DFT results

## monoclinic HfO2, Nb_Hf–Sn_Hf complex, charge -2, spin 1/2, about C1 symmetry, nucleus: Hf with 7 O at 2.05 to 2.23 Å, 3.39 Å from the atom with the most spin
PBEsol on HSE06 geometries results
net spin on the atom (in its Voronoi cell): 0.009 electrons